- free-standing (110) slab of tetragonal (P42/nmc) ZrO₂ with 6 cation layers, indexed on a 3.6 × 3.6 × 5.2 Å cell, bare: one-shot HSE06 on r²SCAN+rVV10 orbitals and geometries (remark: not checked against measurements; it may have no barrier to the lower form; only metastable; the k-mesh can miss a band edge) electron affinity E_vac − EC (bulk EC, avg. of both faces) 3.02 eV
- vacuum-separated HfO₂ (100) slab containing 6 cation layers and constructed from the monoclinic structure (space group P21/c), at +1.5% biaxial strain, bare: one-shot HSE06 on r²SCAN+rVV10 orbitals and geometries (remark: not checked against measurements; the k-mesh can miss a band edge) electron affinity E_vac − EC (bulk EC, avg. of both faces) 3.01 eV
- isolated slab with 8 metal-atom layers built from bulk ferroelectric Pca21 Hf₀.₅Zr₀.₅O₂ in the (101) orientation, polar axis c, Hf and Zr in alternate planes, with 3 × (O replaced by 2 F) on each face per 37 Å² cell: r²SCAN+rVV10 (remark: not checked against measurements; the k-mesh can miss a band edge) depth of the bulk conduction band minimum below the vacuum level of the positive polar face 4.40 eV, EA (bulk band edge, negative polar face) 5.36 eV